{"formula": "periclase (magnesium oxide)", "case": "nearest-neighbor B(Mg)–B(Mg) pair, charge +1, spin 1/2, about C2 symmetry, nucleus: O with 1 B at 1.49 Å and 5 Mg at 2.10 to 2.38 Å, 1.49 Å from the atom with the most spin, mean of 2 alike", "xc": "HSE06", "remark": "this charge is never the stable one", "Fermi contact hyperfine coupling a_iso of ¹⁷O [MHz]": -22.5, "axial component of the ¹⁷O hyperfine tensor, (A∥ − A_iso)/2 [MHz]": -9.66, "¹⁷O C_Q [MHz]": -4.45, "quadrupole asymmetry parameter": 0.28, "spin density integrated over the atom's Voronoi cell [electrons]": 0.054, "atomic s spin population ρ_s (PAW sphere) [electrons]": 0.003}
{"formula": "corundum (alumina)", "case": "nearest-neighbor Zr(Al)–F(O) pair, charge +1, spin 1/2, about C1 symmetry, nucleus: O with 3 Al at 1.83 to 1.99 Å and 1 Zr at 2.16 Å, 2.16 Å from the atom with the most spin", "xc": "PBEsol on HSE06 geometries", "Fermi contact hyperfine coupling a_iso of ¹⁷O [MHz]": -4.29, "axial component of the ¹⁷O hyperfine tensor, (A∥ − A_iso)/2 [MHz]": -5.53, "¹⁷O C_Q [MHz]": 2.46, "spin density integrated over the atom's Voronoi cell [electrons]": 0.056}
{"formula": "B4 zinc oxide", "case": "nearest-neighbor Li(Zn)–Li(Zn) pair, charge -1, spin 1/2, about C1 symmetry, nucleus: O with 4 Zn at 1.95 to 1.99 Å, 3.06 Å from the atom with the most spin", "xc": "DD-PBE0 on HSE06 geometries", "Fermi contact hyperfine coupling a_iso of ¹⁷O [MHz]": -2.53, "axial component of the ¹⁷O hyperfine tensor, (A∥ − A_iso)/2 [MHz]": -4.46, "¹⁷O C_Q [MHz]": -0.46, "spin density integrated over the atom's Voronoi cell [electrons]": 0.023}
{"formula": "HfZrO4", "sg": "Pc", "case": "Sc on Hf's site next to a vacancy of O, polar orthorhombic phase, Hf and Zr in alternate (001) planes, charge +2, spin 1/2, on the O site with 2 Hf and 1 Zr at a mean 2.11 Å, about C1 symmetry, nucleus: O with 2 Zr at 2.17 to 2.27 Å and 1 Sc at 2.24 Å, with the most spin", "xc": "PBEsol on HSE06 geometries", "Fermi contact hyperfine coupling a_iso of ¹⁷O [MHz]": -22.9, "axial component of the ¹⁷O hyperfine tensor, (A∥ − A_iso)/2 [MHz]": -82.5, "¹⁷O C_Q [MHz]": -8.26, "spin density integrated over the atom's Voronoi cell [electrons]": 0.556}